Calculations on a pair made of a Fe-on-Ga substitution and a N-on-O substitution (Fe_{Ga}–N_{O}) in beta-Ga₂O₃ (C2/m, #12) (charge +1, spin 5/2, on the Ga site with 6 O at a mean 2.00 Å and the O site with 3 Ga at a mean 1.87 Å, about Cs symmetry, nucleus: Ga with 3 O at 1.83 to 1.86 Å and 1 N at 1.96 Å, 3.39 Å from the atom with the most spin, mean of 2 alike) with r2SCAN on HSE06 geometries (remark: the isotropic part lacks core polarization; in a test radical the isotropic part was over 25% off the all-electron value) yield an isotropic hyperfine parameter a(⁶⁹Ga) of 3.99 MHz and a ⁶⁹Ga anisotropic hyperfine parameter b (A∥ = a + 2b) of 0.60 MHz. Calculations on a pair made of a Si-on-As substitution and a missing As atom (Si_{As}–v_{As}) in zincblende GaAs (charge +1, spin 1/2, about Cs symmetry, nucleus: Ga with 4 As at 2.45 to 2.48 Å, 4.03 Å from the atom with the most spin) with hybrid DFT (HSE06) (remark: this charge is never the stable one; the isotropic part lacks core polarization) yield an isotropic hyperfine parameter a(⁶⁹Ga) of 62.5 MHz and a ⁶⁹Ga anisotropic hyperfine parameter b (A∥ = a + 2b) of 4.36 MHz. With DD-PBE0 on HSE06 geometries, we obtain for a pair made of a F-on-N substitution and a Mn-on-Ga substitution (F_{N}–Mn_{Ga}) in wurtzite GaN (charge -1, spin 5/2, about C1 symmetry, nucleus: Ga with 4 N at 1.91 to 1.96 Å, 3.19 Å from the atom with the most spin) (remark: the isotropic part lacks core polarization) an isotropic hyperfine parameter a(⁶⁹Ga) of 10.2 MHz and a ⁶⁹Ga anisotropic hyperfine parameter b (A∥ = a + 2b) of 0.70 MHz. Calculations on a Ga-on-P antisite defect (Ga_{P}) in cubic GaP (charge 0, spin 1, about C3v symmetry, nucleus: Ga with 1 Ga at 2.35 Å and 3 P at 2.36 to 2.37 Å, 2.35 Å from the atom with the most spin) with hybrid DFT (HSE06) (remark: the ground state is unsure; the isotropic part lacks core polarization) yield an isotropic hyperfine parameter a(⁶⁹Ga) of -67.7 MHz and a ⁶⁹Ga anisotropic hyperfine parameter b (A∥ = a + 2b) of -1.02 MHz. Calculations on a pair made of a F-on-O substitution and a Ga-on-Al substitution (F_{O}–Ga_{Al}) in α-Al₂O₃ (R3̄c, #167) (charge 0, spin 1/2, about C1 symmetry, nucleus: Ga with 5 O at 1.93 to 2.25 Å, part of the defect and with the most spin) with PBEsol on HSE06 geometries (remark: this charge is never the stable one; the isotropic part lacks core polarization) yield an isotropic hyperfine parameter a(⁶⁹Ga) of 6843 MHz and a ⁶⁹Ga anisotropic hyperfine parameter b (A∥ = a + 2b) of 43.9 MHz. Calculations on a pair made of a Li-on-Zn substitution and the F interstitial (Li_{Zn}–Fᵢ) in Ga1 In1 O4 Zn1 (P2/m, #10) (Ga and Zn ordered in rows, charge -1, spin 1/2, about C1 symmetry, nucleus: Ga with 1 F at 1.87 Å and 5 O at 1.90 to 2.14 Å, 2.14 Å from the atom with the most spin) with hybrid DFT (HSE06) (remark: the isotropic part lacks core polarization) yield an isotropic hyperfine parameter a(⁶⁹Ga) of -40.6 MHz and a ⁶⁹Ga anisotropic hyperfine parameter b (A∥ = a + 2b) of 0.79 MHz.